La6Ir3Sn (space group P21/m) by r2SCAN -> elastic stiffness C44 23.2 GPa, elastic stiffness C55 21.1 GPa, elastic stiffness C66 17.1 GPa, elastic stiffness C15 5.7 GPa, elastic stiffness C25 2.2 GPa, elastic stiffness C35 -3.1 GPa
CRe2 (space group P63/mmc, No. 194) by r2SCAN -> Re 5d electron count per atom (filled states) 5.5, occupied Re 5d band center relative to the Fermi level -3.73 eV, C 2p electron count per atom (filled states) 3.3, occupied C 2p band center relative to the Fermi level -5.46 eV